DFT results

Calculations on C$_4$H$_8$N$_{10}$O$_8$ (P-1, triclinic) (at 3 GPa) with HSE06+D3(BJ) (remark: doubtful) yield a mean electron effective mass of 3.75 electron masses.

With optB86b-vdW, we obtain for C5FeO5 (C2/c) (at 6 GPa) a mean electron effective mass of 3.89 electron masses.

With BLYP+D3, we obtain for KRb2Ag3O6 (C2/m) a mean electron effective mass of 0.75 electron masses.

Calculations on C$_{12}$H$_{10}$Cl$_2$ZnN$_2$O$_4$ (P-1, triclinic) with r²SCAN+D3(BJ) yield a mean electron effective mass of 2.48 electron masses.

With r2SCAN, we obtain for BeCd$_5$S$_3$Se$_3$ (P3m1, trigonal) a mean electron effective mass of 0.15 electron masses.

Experimentally, ZnS (phase not stated) at ambient pressure has an electron mass of 0.28 m_e (at Γ). Calculations on ZnS (P6$_3$mc, hexagonal) (at 5 GPa) with r2SCAN yield a mean electron effective mass of 0.20 electron masses.

With LDA (VWN), we obtain for cubic CaSiO$_3$ perovskite (-1.5% uniaxial strain along [001]) a mean electron effective mass of 0.40 electron masses.

Calculations on SrRbCl3 (R-3, #148) with r2SCAN yield a mean electron effective mass of 0.46 electron masses.

Calculations on C$_6$H$_3$F$_3$ (C2/c, monoclinic) (at 4.5 GPa) with rVV10 yield a mean electron effective mass of 2.66 electron masses.

Calculations on Pb$_5$H$_{10}$N$_2$Te$_2$ (C2/c, monoclinic) (at 6 GPa) with r²SCAN+rVV10 (remark: doubtful) yield a mean electron effective mass of 0.46 electron masses.

Calculations on NiFr$_2$F$_6$ (Fm-3m, cubic) (+1.5% biaxial strain in the (001) plane, other dimensions held) with BEEF-vdW (remark: doubtful) yield a mean electron effective mass of 4.95 electron masses.

Calculations on TiBaS$_4$ (C2/c, monoclinic) (+2% biaxial strain in the (100) plane) with PBEsol yield a mean electron effective mass of 2.59 electron masses.

Calculations on tetragonal perovskite HfSrO$_3$ (+0.75% uniaxial strain along [110]) with PBEsol yield a mean electron effective mass of 0.62 electron masses.

Calculations on C$_2$H$_6$Mg (P2$_1$/c, monoclinic) with rVV10 yield a mean electron effective mass of 0.47 electron masses.

With HSE06+D3, we obtain for C$_4$H$_{10}$ (P2$_1$/c, monoclinic) (-2.4% biaxial strain in the (001) plane) (remark: doubtful: two programs disagree under rVV10) a mean electron effective mass of 2.07 electron masses.

With PBEsol, we obtain for NiWO4 (P2/c) (+1% biaxial strain in the (010) plane) (remark: doubtful: the gap is so narrow that the bands may be inverted) a mean electron effective mass of 0.83 electron masses.

With r2SCAN, we obtain for ordered Cd$_{0.25}$Hg$_{0.25}$Zn$_{0.5}$Te (Pm, monoclinic) (+1.2% biaxial strain in the (001) plane) a mean electron effective mass of 0.07 electron masses.

Calculations on Cu2SO3 (P21/c) (-1.6% biaxial strain in the (010) plane) with PBEsol yield a mean electron effective mass of 1.67 electron masses.

With r²SCAN+D3(BJ), we obtain for C$_3$H$_{12}$InN (R3m, rhombohedral) (remark: doubtful: it relaxed to a cell whose proportions differ from the given one's by over 8%) a mean electron effective mass of 3.18 electron masses.

Calculations on Pt$_3$Zr$_2$SSe$_9$ (Cm, monoclinic) with rMS-RPBEl yield a mean electron effective mass of 0.66 electron masses.

Calculations on K$_4$F$_3$Br (Pmmm, orthorhombic) with r2SCAN yield a mean electron effective mass of 0.51 electron masses.

Calculations on C$_4$H$_5$IN$_2$O (P-1, triclinic) (-1.5% biaxial strain in the (010) plane) with r²SCAN+D3(BJ) (remark: doubtful) yield a mean electron effective mass of 1.46 electron masses.

With r2SCAN, we obtain for KCdCO3H (P-6m2) a mean electron effective mass of 0.37 electron masses.

With r²SCAN+D3(BJ), we obtain for C$_{18}$H$_{10}$Cl$_2$ (P-1, triclinic) (at 2 GPa) (remark: doubtful) a mean electron effective mass of 4.07 electron masses.

Calculations on InZnAgTe$_3$ (Cm, monoclinic) with r2SCAN yield a mean electron effective mass of 0.08 electron masses.

Calculations on Mg3SnSe2Te2 (R3m) with PBEsol (remark: doubtful: the gap is so narrow that the bands may be inverted) yield a mean electron effective mass of 0.23 electron masses.

Calculations on LuSb2O4Cl (P4/mmm, #123) with PBEsol yield a mean electron effective mass of 0.25 electron masses.

With r²SCAN+D3(BJ)+SOC, we obtain for C$_7$BrF$_4$N (Pna2$_1$, orthorhombic) (at 1 GPa) a mean electron effective mass of 3.04 electron masses.

Calculations on C$_6$H$_{12}$O$_6$Re$_2$S$_2$ (P-1, triclinic) (at 2 GPa) with TASK (remark: doubtful) yield a mean electron effective mass of 5.98 electron masses.

With LDA, we obtain for CdZn4Se3Te2 (Cm) (-0.8% biaxial strain in the (001) plane) a mean electron effective mass of 0.06 electron masses.

With HSE06, we obtain for BaO$_6$Br$_2$ (C2/c, monoclinic) (remark: doubtful) a mean electron effective mass of 1.23 electron masses.

Measurements on Bi2Se3 (R-3m) find an electron mass of 0.16 m_e (density-of-states, from transport, extrapolated to band edge). With PBEsol, we obtain for Bi$_2$Se$_3$ (R-3, rhombohedral) (remark: doubtful) a mean electron effective mass of 0.31 electron masses.